| compound | case | theory | remark | activation barrier (from the adsorbed state) [eV] | transition-state energy (relative to the separated reactants) [eV] | reverse barrier (from the adsorbed products) [eV] | overall barrier (largest rise from any state to a later one, desorption included) [eV] |
|---|---|---|---|---|---|---|---|
| α-cristobalite SiO$_2$(101) with a single-silanol density of 4.9 nm⁻² | reaction Al-O-H* + ZrCl4 → Al-O-ZrCl3* + HCl (next cycle's ligand exchange; following O-H* + AlMe3 → O-AlMe2* + CH4 and then O-AlMe2* + H2O → O-AlMe(OH)* + CH4 and then O-AlMe(OH)* + H2O → O-Al(OH)2* + CH4; the grafted Al is bonded to one O and one OH of the surface), periodic cell with a 1.63 nm² cross section | RPBE//r²SCAN+rVV10 | r2SCAN+rVV10 missed its lab check on barriers; the starting surface has a lower form | 0.82 | 0.44 | 0.17 | 0.82 |